{"compound": "NH8In8PI10", "space_group": "No. 81", "method": "r2SCAN+rVV10", "K0 [GPa]": 15}
{"compound": "chalcopyrite BeCN2", "space_group": "No. 122", "system": "temperature: 300", "method": "r2SCAN meta-GGA", "maximum directional lattice thermal conductivity at 300 K from the Boltzmann transport equation with r2SCAN [W/mK]": 439.06, "Tr(κL)/3 of the isotopically pure material at 300 K (BTE, r2SCAN functional) [W/mK]": 425.71, "four-phonon scattering fraction for heat-carrying modes at 300 K from the Boltzmann transport equation with r2SCAN [%]": 1.6, "Λ50 at 300 K (phonon BTE, r2SCAN) [nm]": 205.7, "a-axis lattice thermal conductivity at 300 K (r2SCAN, phonon BTE) [W/mK]": 410.78, "κph(300 K) parallel to b from the Peierls–Boltzmann equation at the r²SCAN level [W/mK]": 410.78}